First-principles data

We ran r2SCAN + spin-orbit coupling on PdPt2Ag (space group R-3m) and found that its anisotropy constant K is -1.01 MJ/m³, its E_MCA is -0.39 meV per magnetic atom and its μ₀M_spin is 0.10 T.
We ran r2SCAN+rVV10 on Ra3V2Se8 (space group R-3m, #166) and found that its electron occupation of the 3d subshell per vanadium atom is 3.8, its band center ε_3d − E_VBM of occupied V states is -2.34 eV, its electron occupation of the 4p subshell per selenium atom is 4.8 and its band center ε_4p − E_VBM of occupied Se states is -2.04 eV.
When half-Heusler TiRhSb (space group F-43m, #216) is calculated with r²SCAN, the elastic stiffness constant C11 is 230 GPa, the elastic stiffness constant C12 is 118 GPa and the elastic stiffness constant C44 is 66.3 GPa.
When SrThBr6 (space group C2/m, #12) is calculated with r2SCAN+rVV10, the density of states effective mass of holes is 8.1 m₀, the valence band effective density of states N_v at 300 K is 5.8e+20 per cm³ and the energy separation between the two highest valence bands is 0.00 eV.